MnRhCoSi (#216) by r2SCAN meta-GGA → magnetic moment per atom 1.25 μB/atom
CdPbMg2O4 (Pmm2) by r2SCAN+rVV10 → ΔHf -1.78 eV per atom